Simulation summary

HF on (110)-oriented tetragonal MoSi2 with a mixed Mo/Si terminating layer; rev-vdW-DF2; shortest adsorbate-to-substrate F–Mo bond distance: 2.49 Å; d_F–H of the adsorbed species: 0.96 Å
the reaction SiH2F2* → SiH2F* + F* on Si-terminated NbSi2(10-12); RPBE//rev-vdW-DF2; barrier height from the adsorbed reactant to the transition state: 0.55 eV; E_TS − E(gas-phase reactant): 0.39 eV
clean (0001) facet of Ru, isopropoxodimethylaluminium adsorbed on a full inhibitor layer of butanethiol (bound by BuSH → C4H9S* + ½ H2; 5.7 per nm²), less one molecule per cell,, 1.57 nm² periodic slab, gas held at 10 Pa; transition-state theory on r²SCAN+rVV10 (remark: not checked against measurements; with estimated vibrations); log10 of the equilibrium site occupancy (fraction of sites) by the intact molecule at 250 °C, neglecting reactions: -8.9
Al3Sc [Pm-3m], free-standing 0.61 nm thick (100) film, 3 atomic layers, both faces Al-terminated, with 6 F atoms/nm² adsorbed in an ordered layer on the top face; PBEsol on rescaled r²SCAN geometries; electronic density of states D(E_F) per atom of the conducting material: 0.483 states/(eV atom)
aqueous [Te(OH)6], octahedral, singlet; B3LYP-D4/C-PCM with 12 explicit outer waters; mean Te–OH bond distance: 1.968 Å; average hydrogen-bond number ⟨N_HB⟩ (donor: solute, acceptor: outer waters): 6; average number of hydrogen bonds accepted from outer-sphere water molecules: 4.7
Ir(111)-(2×2) with 0.25 ML of O in fcc sites, intact adsorbed AlCl3, areal coverage of 0.98 per square nanometer; r²SCAN on r²SCAN+rVV10 geometries; work function with the adsorbate present: 6.35 eV
amorphous In-Ga-Zn-O (In:Ga:Zn = 1:2:1), O atom (bonded to 1 In and 2 Ga; 2.78 Å from the defect) at an O vacancy holding one H (charge -1; as H on metal; the missing O was bonded to 1 In, 2 Ga and 1 Zn; nearest metals Zn at 1.8 Å, In at 2.2 Å, Ga at 2.4 Å, Ga at 3.1 Å and Zn at 3.4 Å); r²SCAN (remark: not checked against measurements; a learned potential made the glass; it may ionize in a larger cell; metals trap two of the electrons, and in HSE06 such forms are almost never as stable as charge +1; without the cell's charged background, about 0.2 eV higher per unit of positive charge; with the core hole its sign may differ); initial-state O 1s core-level binding energy shift relative to the O average in the defect-free film: -0.14 eV; ΔE_B(O 1s, initial state) with respect to the same site in the defect-free cell: -0.33 eV
low quartz (silica), H-F pair (H(i)–F(i)), charge -1, spin 1/2, about C1 symmetry, nucleus: O with 2 Si at 1.60 to 1.62 Å, 2.57 Å from the atom with the most spin, the lower in isotropic coupling's size of 2 such; HSE (remark: this charge is never the stable one); smallest-magnitude principal value of the ¹⁷O hyperfine tensor: -3.49 MHz; principal component of A(¹⁷O) with the second-largest magnitude: -3.58 MHz; oxygen-17 hyperfine interaction tensor eigenvalue farthest from zero: -10.8 MHz; core-polarisation term of the isotropic ¹⁷O HFCC: 1.60 MHz
gaseous CoCp(CO)(PH3)⁺, doublet, cation of: carbonyl(cyclopentadienyl)(phosphine)cobalt; ωB97X-D3(BJ); shortest central atom–ligand distance d(Co–C): 1.833 Å; longest centre–ligand distance r_max(Co–C): 2.139 Å; Co–P distance: 2.211 Å; θ(C-Co-Cp): 127 °; θ(C–Co–P): 99 °; angle at Co between the Cp ring center and P: 128 °
gaseous InMe(nBu), name: butyl(methyl)indium; ωB97X-D3(BJ); shortest central atom–ligand distance d(In–C): 2.187 Å; longest centre–ligand distance r_max(In–C): 2.198 Å; C–In–C angle: 118 °
amorphous In-Ga-Mg-O (In:Ga:Mg = 1:1:1); DD-PBE0 (remark: a learned potential made the glass; not checked against measurements); high-frequency dielectric constant: 3.33
oxygen-doped wurtzite AlN (6.25% of the anion sites) with 2.08% compensating cation vacancies, (0001) film under +1% biaxial epitaxial strain, Al47N45O3 cell; r²SCAN+rVV10 (remark: this method missed its lab check); electronic dielectric constant in the basal plane: 4.11; electronic dielectric constant along [0001]: 4.27
reaction Ru(tmm)(CO)2* → Ru(tmm)(CO)* + CO* on Ru/Si-terminated CsCl-type RuSi(110), tmm: trimethylenemethane; r²SCAN+rVV10//rev-vdW-DF2 (remark: this method puts whole depositions too far uphill); ΔE of reaction with adsorbates at infinite separation: -0.41 eV
monoclinic zirconia [P2_1/c], H-C pair (H(i)–C(O)), charge 0, spin 1/2, on the O site with 3 Zr at a mean 2.09 Å, about C1 symmetry, nucleus: O with 3 Zr at 2.06 to 2.16 Å, 2.9 Å from the atom with the most spin; r²SCAN on HSE06 geometries (remark: this charge is never the stable one); C_Q(¹⁷O): -0.55 MHz; Voronoi spin population of the atom: 0.033 electrons
gas-phase reaction GeH3(SMe) → GeH3 + SMe; a collision-limit estimate on CCSD(T)//PBE0-D3(BJ) (remark: not checked against measurements); upper bound on log10(k∞/s⁻¹) at 200 °C: -16.0; upper bound on log10(k∞/s⁻¹) at 300 °C: -10.1; upper bound on log10(k∞/s⁻¹) at 400 °C: -6.0
gas-phase reaction Al(C2H5)2Br → Al(C2H5)2 + Br; a collision-limit estimate on ωB97M(2)//PBE0-D3(BJ) with Lindemann falloff (remark: not checked against measurements); decadic logarithm of the maximum rate coefficient in s⁻¹ at 300 °C in 100 Pa of N2: -23.7
silicon [Fd-3m], Pb on Si's site at the coherent twin boundary on (111), defect charge 0, its bulk site taken as zero; PBEsol on rescaled r²SCAN geometries (VASP) (remark: not checked against measurements); site energy ΔE in a hexagonal (ABA) stacking environment, 1.2 Å from the central plane of the planar defect: -0.070 eV; site energy at 2.0 Å from the fault center (cubic stacking): -0.013 eV
4H-silicon carbide, vacancy-N pair (v(Si)–N(C)), 4H polytype, charge 0, spin 3/2, on the hexagonal site of C and the quasi-cubic site of Si, about Cs symmetry, nucleus: C with 4 Si at 1.88 to 1.91 Å, 2.92 Å from the atom with the most spin, mean of 2 alike; r²SCAN on HSE06 geometries (remark: a state with opposed spins is lower; not HSE06's ground state); Voronoi spin population of the atom: 0.046 electrons
F2 on amorphous Al2O3 with 7.2 OH/nm², coverage 0.90 per nm², reacted: split into 2 × F (on Al), 1 F-F bond opened; ωB97M-V//r²SCAN+rVV10 (remark: not checked against measurements; one small patch, and a learned potential made the glass; the surface is metastable, as it has a lower form; other products may be lower); reactive adsorption energy from the gas (negative if exothermic): -4.05 eV
clean (111) facet of Cu, reaction Hf(NEtMe)4 → Hf(NEtMe)3* + NEtMe* (Hf(NEtMe)4 = tetrakis(ethylmethylamido)hafnium) at a full inhibitor layer of 3-hexyne (bound by hexyne → C6H9* + ½ H2; 2.7 per nm²), less one molecule per cell,, lateral cell area: 1.48 nm²; r²SCAN+rVV10 (remark: the inhibitors move aside, over an unknown barrier); Bader charge of the reacting Cu atom at the transition state: 0.22 e; Bader charge of the reacting Hf atom at the transition state: 2.35 e; Bader charge of the reacting N atom at the transition state: -1.08 e
FeB-type TiSi(010)/3.1 O atoms per nm²/FeB-type TiSi(010) junction, bottom-to-top order, close-packed directions parallel; RPBE (remark: the same calculation in r2SCAN missed its lab check; an idealized interface; the parted faces rebuild; a lower structure may exist); smallest work of separation among the possible fracture planes: 2.16 J m⁻²
low-density a-InGaZnO4 model with ρ = 5.53 g·cm⁻³, O atom (bonded to 1 In, 1 Ga and 2 Zn; 2.50 Å from the defect) at interstitial H (charge -1; as H on metal; nearest metals Ga at 1.6 Å, In at 2.5 Å, In at 2.5 Å, Zn at 2.6 Å and Ga at 2.6 Å); HSE06 on r²SCAN geometries (remark: such values missed their lab check; a learned potential made the glass; usually not the lowest form at this charge); ¹⁷O quadrupole coupling C_Q (eQV_zz/h): 2.27 MHz
gas-phase reaction BiH2(hmds) → BiH + SiMe3(NHSiMe3), hmds: bis(trimethylsilyl)amido; transition-state theory on PBE0-D3(BJ) (remark: not checked against measurements; the products need a change of spin); log10 of the high-pressure-limit rate constant in s⁻¹ at 200 °C: -1.8; log10 of the high-pressure-limit rate constant in s⁻¹ at 300 °C: 0.9; log10 of the high-pressure-limit rate constant in s⁻¹ at 400 °C: 2.7
reaction InO(OH)(g) → InO(g) + OH(g); B2GP-PLYP-D3(BJ)//ωB97X-D3(BJ) (remark: not checked against measurements); ΔE_diss(0 K): 3.09 eV
solid Ga2(C7H13N2)2(Me)4 (C7H13N2 has SMILES CC(C)[N-]C1=NCCC1), molecular solid in P21/c, primitive cell of 2 formula units, assumed to pack like the corresponding aluminum compound; r²SCAN+rVV10//rev-vdW-DF2 (remark: the same calculation in rev-vdW-DF2 missed its lab check on differences between like compounds; melting and decomposition are ignored); common logarithm of the equilibrium vapor pressure in Pa at 25 °C: -2.5; common logarithm of the equilibrium vapor pressure in Pa at 75 °C: 0.5; common logarithm of the equilibrium vapor pressure in Pa at 125 °C: 2.8; T_sub(P_vap = 1 Torr): 382 K
wurtzite GaN with Sc on 66.7% of the cation sites, stress-free, one quasi-random Sc32Ga16N48 cell, uniform polarization reversal through the layered hexagonal structure; r²SCAN+rVV10; spontaneous polarization P_s (half the switched charge along c): 38.2 μC/cm2; mean anion shift relative to the cation sublattice: 0.346 Å; mean effective charge of an anion over its switching displacement: -3.48 e
monoclinic hafnium oxide [P2_1/c], missing Hf atom (v(Hf)), M_tot = 0 μ_B at q = -2, M_tot = 1 μ_B at q = -3, metastable state at q = -2; HISS (remark: one charge is never the lowest (negative U); a lower electronic state was found; such values missed their lab check); E_rel (q = -2, from the q = -3 geometry): 3.03 eV; E_rel (q = -3, from the q = -2 geometry): 5.03 eV
gas-phase dissociative ionization e⁻ + GaMe2(NH3) → GaMe2⁺ + NH3 + 2 e⁻; r²SCAN-D4//ωB97X-D3(BJ) (remark: not checked against measurements); thermodynamic threshold (T = 0 K): 6.60 eV
gallium nitride, Mn substituting for Ga (Mn(Ga)), charge -1, spin 5/2, about C3v symmetry, nucleus: Ga with 4 N at 1.91 to 1.96 Å, 3.18 Å from the atom with the most spin, mean of 3 alike; DD-PBE0 on HSE06 geometries; C_Q(⁶⁹Ga): -10.5 MHz; Voronoi spin population of the atom: 0.007 electrons
pair of neutral Cs and Pb atoms in vacuum, lowest electronic state identified; scalar-relativistic r²SCAN; highest occupied molecular orbital energy at a separation of 0.4 Å: -4.89 eV; highest occupied molecular orbital energy at a separation of 0.45 Å: -3.86 eV; highest occupied molecular orbital energy at a separation of 0.5 Å: -3.86 eV; highest occupied molecular orbital energy at a separation of 0.6 Å: -4.78 eV; highest occupied molecular orbital energy at a separation of 0.7 Å: -2.63 eV; highest occupied molecular orbital energy at a separation of 0.8 Å: -3.72 eV
Mo [Im-3m], step along [0-11] (that of faces tilted towards (100)) on the (211) surface, unreconstructed, one layer high, from the vicinal (833) surface with terraces 9.9 Å wide; GGA-PBEsol (remark: such dipoles came out smaller than the few measured ones); step-edge dipole p_step per unit cell along the step (positive if the work function drops): 0.150 D
amorphous oxide of In and Zn in the atomic ratio 5:1, O atom (bonded to 3 In; to 4 In without the defect; 3.26 Å from the defect) at an O vacancy holding one H (charge -1; as H on metal; the missing O was bonded to 3 In; nearest metals In at 1.9 Å, In at 2.0 Å, In at 2.4 Å, In at 2.7 Å and Zn at 4.0 Å); r²SCAN (remark: such values missed their lab check; a learned potential made the glass; the structure isn't a minimum in HSE06; it may ionize in a larger cell; metals trap two of the electrons, and in HSE06 such forms are almost never as stable as charge +1; the sign means little, as η is near 1); ¹⁷O quadrupole coupling C_Q (eQV_zz/h): -4.70 MHz; η_Q: 0.91